According to HSE06, a Si vacancy near the interface of SiO2 on Si0.75Ge0.25(001) strained to Si (2.2 Å into the Si0.75Ge0.25 from interface 1, at a site bonded to 1 Ge + 3 Si) (remark: one site in one model; one charge is only metastable; includes a wider rearrangement of the stack; the carrier is trapped on other atoms nearby; its rebonding leaves an atom further out short of a bond; not converged with the cell's size; this method missed its lab check; includes rebonding) has a vertical transition level relative to the valence band maximum of Si0.75Ge0.25, q = -2 → -1 of 0.59 eV, a Franck-Condon relaxation energy in charge state -1 after the vertical transition from -2 of 0.43 eV and a mass-weighted displacement ΔQ between charge states -1 and -2 of 16.1 amu^½ Å.

At the rev-vdW-DF2 level, the reaction Pt(CH3)3(Cp)* → Pt(cyclo[CCHCHCHCH])(CH3)3* + H* on Si-terminated PtSi(011) (axes b < a < c) precovered with 5.7 I per nm² (1.58 nm² cell) (remark: the layer rearranges into a higher form than its reference, and a lower one may exist) shows a length of the breaking C-H bond in the transition state of 1.69 Å, a magnitude of the TS imaginary frequency with the slab atoms held fixed of 806 1/cm, a net Bader charge of the adsorbate at the transition state of -0.55 e and a ΔZPE‡ (forward) of -0.15 eV.

According to r2SCAN, an O atom (bonded to 2 In and 1 Ga; to 3 In and 1 Ga without the defect; 3.33 Å from the defect) at interstitial H (charge -1; as a hydroxyl; nearest metals In at 2.4 Å, Ga at 2.6 Å, In at 2.8 Å, Ga at 3.1 Å and Ga at 3.3 Å) in a-In-Ga-O (cation ratio In:Ga = 1:1) (remark: not checked against measurements; a learned potential made the glass; metals trap two of the electrons, and in HSE06 such forms are almost never as stable as charge +1; without the cell's charged background, about 0.2 eV higher per unit of positive charge; with the core hole its sign may differ) has a ΔEB(O 1s, initial state) with respect to the pristine-film O average of -0.22 eV and a defect-induced initial-state shift in the O 1s binding energy of the same atom of -0.48 eV.

According to r²SCAN on HSE06 geometries, Hf replacing Al neighboring Be replacing Al in wurtzite aluminum nitride (charge -1, spin 1/2, about C1 symmetry, nucleus: Hf with 5 N at 2.00 to 2.74 Å, part of the defect and with the most spin) (remark: hardly checked against measurements for such a metal; the orbital term is left out, and may be large; the isotropic part lacks core polarization) has a ¹⁷⁷Hf isotropic hyperfine parameter a_iso of 101 MHz and a dipolar ¹⁷⁷Hf hyperfine coupling constant T (A∥ = a_iso + 2T) of 18.7 MHz.

According to harmonic transition-state theory on RPBE//rev-vdW-DF2, the surface step Al(CH3)I* → AlI* + CH3* on Al-terminated ZrAl3(110) with the D0₂₃ structure has a log10(kf/s⁻¹) at 200 °C of 8.1, a log10(kf/s⁻¹) at 300 °C of 8.8, a log10(kf/s⁻¹) at 400 °C of 9.3 and a log10 of the reverse rate constant in s⁻¹ at 300 °C, per site at unit coverages of 11.0.

According to r²SCAN ΔSCF on r²SCAN+rVV10 geometries, an O atom (bonded to C) of intact adsorbed CO on clean Co(0001) surface (coverage 1.19 per nm²) (remark: not checked against measurements) has a ΔBE(O 1s) vs. O bonded to C in CO(g) (adsorbate-free surface work function Φ added) of -6.90 eV, an O 1s BE shift, initial-state part (adsorbate-free surface WF added, reference: O bonded to C in gas-phase CO) of -1.22 eV and an electronic relaxation part of the work-function-corrected oxygen 1s XPS shift vs. O attached to C in CO vapour (Φ of the adsorbate-free surface added) of -5.68 eV.

According to BEEF-vdW on rev-vdW-DF2 geometries, an ordered monolayer of the phosphonic acid C6H7O3P (R-PO(OH)2 → RPO3* + H2, R = phenyl) on bare Au(111) (3.43 molecules per nm², 1 per cell) (remark: this kind of calculation missed its lab check; such changes were mostly too negative; without the herringbone reconstruction) has an overlayer-induced change in work function ΔW of 0.06 eV.

At the r²SCAN ΔSCF on r²SCAN+rVV10 geometries level, a C atom (in C8H23HfN4; bonded to 3 H and N; one of 7 alike) of reacted Hf(NMe2)4 (split into C8H23HfN4 (on C) and H (on C)) on bare (100) face of diamond, reconstructed 2×1 with symmetric dimers (coverage 0.99 per nm²) (remark: not checked against measurements; other products may be lower) shows a core-level C 1s binding-energy shift relative to C bonded to 3 H and N in gaseous Hf(NMe2)4, a mean over 8 such atoms of 0.15 eV, an initial state contribution to the C 1s XPS shift relative to C bonded to 3 H and N in Hf(NMe2)4 vapour, mean of 8 such atoms of 1.25 eV and a final-state (screening) contribution to the C 1s core-level shift relative to C bonded to 3 H and N in gaseous Hf(NMe2)4, a mean over 8 such atoms of -1.10 eV.

According to DD-RSH-CAM, Ag in an interstitial position in cubic scandium oxide in #206 (remark: the guest may have taken a host atom's site) has a distance between Ag and its nearest neighbor O in the -1 charge state of 2.21 Å.

According to r2SCAN, an In atom (bonded to 5 O; 3.12 Å from the defect) at an O vacancy with one H 4.1 Å away (charge -1; as H on metal; the missing O was bonded to 2 In and 2 Zn; the metals nearest to the vacant site are Zn at 1.6 Å, In at 1.8 Å, In at 2.5 Å, In at 3.1 Å and Zn at 3.3 Å) in a-In-Zn-O (cation ratio In:Zn = 1:1) (remark: not checked against measurements; a learned potential made the glass; metals trap two of the electrons, and in HSE06 such forms are almost never as stable as charge +1; without the cell's charged background, about 0.2 eV higher per unit of positive charge; with the core hole its sign may differ) has a ΔEB(In 1s, initial state) with respect to the pristine-film In average of 0.19 eV and a defect-induced initial-state shift in the In 1s binding energy of the same atom of 0.04 eV.

According to RPBE//r²SCAN+rVV10, the etch step COF2(g) → COF (on 1 Ga and 1 O) + F (on 2 Ga), with the surface's Ga-O parted (COF2 breaking its C-F bond) on β-Ga2O3(010) (clean surface) (1.37 nm² cell) (remark: not checked against measurements; the surface is metastable, as it has a lower form) has an adsorption energy ΔE_ads of the unreacted species (more negative = more strongly bound) of 0.02 eV and a ΔE_rxn from isolated reactants to product of -2.53 eV.

At the LAK on r²SCAN geometries level, an O atom (bonded to 3 In at 2.03 to 2.11 Å) in amorphous In-Ga-Zn-O (In:Ga:Zn = 4:1:1) (defect-free, quenched sample 7) (remark: such values missed their lab check; a learned potential made the glass) shows an electric quadrupole coupling constant C_Q of the O-17 nucleus of 4.25 MHz.

At the HSE06 level, Pt on Ga's site in Ga7AlAs8 in F-43m (an ordered alloy, on the 4a site with 4 As neighbours at a mean 2.46 Å, with the pure elements as reservoirs) (remark: a hybrid suits this metal reservoir poorly; not checked against measurements) shows a midgap formation energy of 1.91 eV, a favoured charge state with the Fermi energy at the middle of the band gap of 0.00 e, a defect formation energy ΔHD,q (q = +1, EF = EV) of 1.59 eV, a defect formation energy ΔHD,q (q = 0, EF = EV) of 1.91 eV, a defect formation energy ΔHD,q (q = -1, EF = EV) of 2.69 eV and a defect formation energy ΔHD,q (q = -2, EF = EV) of 3.94 eV.

According to r²SCAN on PBEsol geometries, anti-site disordering in LuSi (lutetium monosilicide) in #63 (long-range order parameter 0.75, where 1 is ordered and 0 random) (remark: the lattice partly rebuilt itself on relaxing; a cell changed shape, which a film might not allow; not fully relaxed) has a g(EF), electronic density of states per atom at the Fermi level of 0.49 states/(eV atom) and a total energy per atom referenced to the perfect lattice of 0.298 eV/atom.

According to PBEsol ΔSCF on HSE06 geometries, an O atom (bonded to 1 Ga at 1.89 Å, 1 Zn at 2.07 Å and 1 In at 2.07 Å; 2.8 Å from the defect's centre; 2.5 Å into the amorphous InGaZnO4 from the interface) at an O vacancy with added N (charge -1; at the interface) in a stack of a-SiO2/a-InGaZnO4 stack (remark: atoms' shifts narrowly missed their lab check; one small model of the interface; includes a wider rearrangement of the stack) has a core-level shift (CLS) of O 1s from its mean binding energy inside the pristine (defect-free) amorphous InGaZnO4 of -0.65 eV, an initial-state (IS) core-level shift ΔEIS of O 1s, with the mean binding energy inside the defect-free amorphous InGaZnO4 taken as zero of -0.65 eV and a core-hole screening part of the oxygen 1s XPS peak shift from the mean position inside the defect-free amorphous InGaZnO4 layer of 0.00 eV.

According to r2SCAN, Fe on Hf's site in monoclinic HfO2 in P21/c (charge -2, 4 unpaired electrons) has a Fe off-site displacement Δr of 0.07 Å.

According to TASK, Al on Ga's site with added H near the interface of amorphous SiO2 on β-Ga2O3(-201) (2.5 Å into the β-Ga2O3 from interface 1) (remark: one site in one model; a metastable level in HSE06; involves a charge at which the stack's own anions bond to each other; its depth differs with its charge; the same calculation in HSE06 missed its lab check) has a Fermi-level position of the +3/+2 charge-state crossover above the β-Ga2O3 VBM of 0.11 eV.

At the LAK on r²SCAN geometries level, an O atom (bonded to 3 Zn at 1.83 to 1.89 Å) in a-Ga-Zn-O (cation ratio Ga:Zn = 2:1) (defect-free, quenched sample 6) (remark: such values missed their lab check; a learned potential made the glass) shows an electric quadrupole coupling constant C_Q of the O-17 nucleus of 3.58 MHz.

According to r²SCAN with semicore states, an O atom (bonded to 1 In and 2 Zn at 1.91 to 2.12 Å) in amorphous In-Ga-Zn-O (In:Ga:Zn = 5:1:6) (defect-free, quenched sample 6) (remark: such values missed their lab check; a learned potential made the glass) has an electric quadrupole coupling constant C_Q of the O-17 nucleus of 3.52 MHz.

At the PBEsol level, rutile TiO2 with 2 Ti replaced by Sc and 1 oxygen vacancy in a supercell of 8 formula units (lowest arrangement found, (110) film clamped to the lattice of IrO2, space group Imm2, the ideal rutile cell's axes a ≤ b) (remark: not checked against measurements; for one orientation of the dopants; the film keeps a shear from its dopants' order) shows a unit-cell dimension a of 4.550 Å, a unit cell parameter b of 4.550 Å and a length of lattice vector c of 3.157 Å.

According to RPBE//rev-vdW-DF2, the elementary step CH3CH2OH* → CH2CH2OH* + H* on I-covered Mo(110) with 5.3 preadsorbed I atoms per nm² (1.12 nm² cell) (remark: the barrier may be too high, as the path starts above the reactants' lowest state) has a reverse activation barrier from the separately adsorbed products of 1.02 eV, a saddle-point energy with respect to the gaseous reactant of 1.84 eV and a coverage-induced shift of the transition-state energy from its clean-surface value, both relative to the gas phase of 1.06 eV.

At the RPBE on r²SCAN geometries level, Na replacing Ir in IrO2 (iridium oxide) in #136 (remark: not checked against measurements) shows a dissolution energy of Na with elemental bulk Na and Ir as reference states of -0.66 eV.

At the HSE06 on r²SCAN+rVV10 geometries level, TiO2 (anatase, 16 f.u.) with Ti partially replaced by 2 Y and 1 W (lowest arrangement found, stress-free) (remark: the same calculation in r2SCAN+rVV10 missed its lab check; the rutile cell can't hold a distortion that may lower it; these methods wrongly put other TiO2 phases below rutile) shows an energy with the rutile phase taken as zero of -86.8 meV per formula unit.

According to HSE06 on r²SCAN+rVV10 geometries, a SrTiO3–SrZrO3 perovskite superlattice with (110) orientation (2 and 2 cation planes in turn, stress-free) (remark: not checked against measurements) has an energy with respect to 0.5 SrTiO3 + 0.5 SrZrO3 in their perovskite phases of 78.9 meV per formula unit.

According to r²SCAN with semicore states, an O atom (bonded to 3 Ga at 1.80 to 2.00 Å) in a-In-Ga-O (cation ratio In:Ga = 1:5) (defect-free, quenched sample 7) (remark: such values missed their lab check; a learned potential made the glass) has an electric quadrupole coupling constant C_Q of the O-17 nucleus of 5.34 MHz.

According to r²SCAN+rVV10, the removal of one surface atom as SiCl4(g) on HCl-covered Si(111)-(2×2) adatom–rest-atom reconstruction (3.9 HCl per nm², starting from the bare surface) (1.53 nm² cell) (remark: not checked against measurements; a rebuilt layer, which a real surface needn't reach; an upper bound) has a minimum removal energy over the sites sampled, any ligands coming from the surface of 6.71 eV.

At the RPBE level, vacancy-mediated Ti diffusion on the Ni sublattice in fcc nickel (path: the lowest for long-range travel) (remark: this method missed its lab check) shows a migration energy Em at ΔV/V0 = -1.5% (hydrostatic) of 1.079 eV, a migration energy Em at ΔV/V0 = +1.5% (hydrostatic) of 1.010 eV, a migration energy at -2% biaxial strain in the (111) plane for the most favorable orientation of 1.098 eV, a migration energy at +2% biaxial strain in the (111) plane for the most favorable orientation of 0.983 eV, a lowest migration barrier over all orientations with uniaxial stress along [100] giving -1% strain of 1.007 eV and a lowest migration barrier over all orientations with uniaxial stress along [100] giving +1% strain of 0.982 eV.

According to r²SCAN+rVV10, the clean (001) surface of anatase TiO2 with 5.5 O nm⁻² exchanged for Br at a ratio of 2 Br per O (1.28 nm² cell) (remark: a rebuilt layer, which a real surface needn't reach; from a provisional projection; the starting surface has a lower form) has an average ICOHP of the intact Ti–O back bonds before surface modification (lifted surface Ti bonded to 3 added Br) of -6.04 eV and a mean ICOHP of unbroken Ti–O backbonds after surface modification (lifted surface Ti bound to 3 added Br) of -6.27 eV.

According to LDA on r²SCAN+rVV10 geometries, a free-standing (-111) film of 6 cation layers cut from monoclinic (P21/c) ZrO2 (with 2 H2O taken up on each face, doped with 1 Sr for Zr and 1 O vacancy per 44 Å² cell, dopants in the outermost cation layer) (remark: not checked against measurements; includes a lasting rearrangement of the host) has an energy of solution of rock-salt SrO with formation of monoclinic ZrO2 of -0.639 eV per Sr.

According to r2SCAN, a Ga atom (bonded to 4 O; 3.12 Å from the defect) at interstitial H (charge -1; as a hydroxyl; nearest metals Zn at 2.4 Å, Zn at 2.4 Å, Zn at 2.5 Å, Ga at 2.6 Å and Zn at 2.8 Å) in amorphous Ga-Zn oxide (Ga:Zn = 1:5) (remark: not checked against measurements; a learned potential made the glass; metals trap two of the electrons, and in HSE06 such forms are almost never as stable as charge +1; without the cell's charged background, about 0.2 eV higher per unit of positive charge; with the core hole its sign may differ) has a ΔEB(Ga 1s, initial state) with respect to the pristine-film Ga average of -0.07 eV and a defect-induced initial-state shift in the Ga 1s binding energy of the same atom of 0.15 eV.

According to PBE0-D3(BJ) on r²SCAN+rVV10 geometries, the reaction Si-Si + H2S → Si-SH + H-Si of one molecule with one Si-Si bond in hydrogenated amorphous silicon, with 10% H (modelled as H12Si108) (at one 2.29 Å bond picked as typical, with the attacked Si bonded to 1 H and 3 Si, and the leaving Si to 4 Si at angles of 103°, 113° and 123° to the bond) (remark: barely checked against measurements; a learned potential made the glass; some cells of the glass have a lower form; probably about 0.2 eV too low, to judge by coupled cluster on molecules; the attacked bond doesn't fully break) has an energy of the activated complex relative to the free gas and the bare glass of 1.48 eV.

According to detailed balance with unit sticking on optB88-vdW//rev-vdW-DF2, Al(acac)(CH3)2 adsorbed on Al/Cu-terminated η2-CuAl(001) (axes b < c < a) (acac: acetylacetonate) (remark: the same calculation in rev-vdW-DF2 missed its lab check on binding energies) has a base-10 logarithm of the desorption rate constant in s⁻¹ at 200 °C of -5.1, a base-10 logarithm of the desorption rate constant in s⁻¹ at 300 °C of -0.7 and a base-10 logarithm of the desorption rate constant in s⁻¹ at 400 °C of 2.4.